| crystal | space group | case | functional | remark | result |
|---|---|---|---|---|---|
| threefold-coordinated As with a dangling bond, bonded to one As, one Ga and one In, near the interface of Al2O3 on the As-terminated In0.5Ga0.5As(001) surface | - | 1.4 Å into the In0.5Ga0.5As from interface 2, the lower As-terminated (001) face of In0.5Ga0.5As against Al2O3, total charge 0, reaction: As• + HF → As-F + H | RPBE | one path at one site in one model; not checked against measurements | reaction energy referenced to isolated reactants, with the products fully separated 2.25 eV |
| zinc-blende InP | - | Ga incorporated on the P sublattice (Ga_P), charge +3, spin 1/2, about Cs symmetry, nucleus: Ga with 1 P at 2.67 Å and 3 In at 2.78 to 3.02 Å, part of the defect and with the most spin | DD-PBE0 on HSE06 geometries | this charge is never the stable one | net spin within the atom's Voronoi cell 0.268 electrons |
| bulk SiGe (F-43m) in which 1.56% of the germanium sites are occupied by beryllium (impurity density 3.7×10²⁰ cm⁻³) | - | ordered alloy, periodic array of neutral dopants, at the undoped r2SCAN lattice, no spin-orbit coupling | DFT (r2SCAN) | not checked against measurements | height of the valence-band maximum (VBM) above the Fermi energy 0.272 eV; depth of the Fermi level below the CBM 0.980 eV |
| amorphous In-Ga oxide (In:Ga = 2:1) | - | Ga atom (bonded to 4 O; 3.82 Å from the defect) at interstitial H (charge -1; as H on metal; nearest metals In at 1.9 Å, In at 2.0 Å, In at 2.3 Å, Ga at 3.2 Å and In at 3.3 Å) | LAK on r2SCAN geometries | such values missed their lab check; a learned potential made the glass; usually not the lowest form at this charge | nuclear quadrupole coupling constant C_Q of ⁷¹Ga 12.7 MHz |
| pristine Rh(111) | - | ordered monolayer of the alkyne C20H38 (R-C≡CH → RCC* + ½ H2, R = octadecyl), 5.36 molecules per nm², 1 per cell | BEEF-vdW on rev-vdW-DF2 geometries | this kind of calculation missed its lab check; such changes were mostly too negative | work function change upon coating -1.39 eV |
| amorphous mixed oxide of indium, gallium and zinc in the atomic proportions 4:2:3 | - | O atom (neighbours In at 2.06 Å (which has 5 O), In at 2.15 Å (6 O), In at 2.25 Å (5 O)), defect-free, quenched sample 6, 1 eV broadening, energy scale calibrated to ZnO's measured peak | r2SCAN with half a core hole | such values missed their lab check; a learned potential made the glass | X-ray absorption onset E_onset at the O K edge (0.25 Mb criterion) 530.76 eV; O K-edge XAS centroid (528–548 eV) 538.27 eV; location of the 1st of 4 maxima in the O K-edge absorption cross-section 532.9 eV; position of the 2nd of 4 oxygen K-edge absorption peaks 536.1 eV; O K-edge XANES peak position (peak 3 of 4) 544.0 eV; O K-edge XANES peak energy (peak 4 of 4) 546.9 eV |
| CH2CO* → CH2* + CO* on Ir(100) | - | - | RPBE//rev-vdW-DF2 | - | activation energy from the adsorbed reactant 0.25 eV; ETS relative to the gas-phase reactant -1.10 eV |
| W | Im-3m | Pt on W's site next to a vacancy of W, in the lowest form on its migration path | DFT (PBEsol) | this method missed its lab check | relaxation volume ΔV_rel -6.7 Å³ |
| H interstitial near the polar-face interfaces of SiO2 on 4H-SiC, model 3 | - | 0.1 Å into the amorphous SiO2 from interface 2, the C face, (000-1), of 4H-SiC against SiO2, bonded to 1 C at charge +1, bonded to 1 Si at charge -1 | HISS | one site in one model; shallow levels aren't counted; its depth differs with its charge | most stable defect charge state at the valence-band edge of 4H-SiC 1 e; equilibrium defect charge with EF aligned to the bottom of the conduction band of 4H-SiC -1 e |
| C on the Si site at the Pnma NiSi(010)/Ta-terminated WC-type TaN(0001) coincidence interface | - | substituting on the most compressed Si site, one solute atom per 1.42 nm², matched at 5:19 surface cells, rotated by 7.4°, TaN strained by 3.5% and -3% | DFT (r2SCAN) | not checked against measurements; an idealized interface, with no sites tried inside the TaN | impurity segregation energy with respect to a substitutional lattice site in bulk NiSi (negative if bound) -1.51 eV |
| reaction Si3H8* → SiH3SiH2SiH2* + H* on Si-terminated NiSi2(111) precovered with 5.2 CH2CHCH2 per nm² | - | 1.15 nm² cell | harmonic transition-state theory on r2SCAN+rVV10//rev-vdW-DF2 | the same calculation in rev-vdW-DF2 missed its lab check on clean surfaces' barriers; the layer has a lower arrangement that the search missed; the surface itself rearranges; the search may have missed a lower arrangement of the layer; the barrier may be too low, as DFT didn't follow the whole path | log10 of the reactive sticking coefficient at 300 °C, neglecting site blocking by the layer -16.7 |
| gaseous Zn(OEt) | - | name: ethoxozinc | binary-encounter-Bethe (BEB) theory on G0W0 levels//ωB97X-D3(BJ) | not checked against measurements | total ionization cross section at an incident electron energy of 10 eV 0.218 Å²; total ionization cross section at an incident electron energy of 12 eV 0.782 Å²; total ionization cross section at an incident electron energy of 15 eV 1.84 Å²; total ionization cross section at an incident electron energy of 20 eV 3.99 Å²; total ionization cross section at an incident electron energy of 30 eV 7.22 Å²; total ionization cross section at an incident electron energy of 50 eV 10.1 Å² |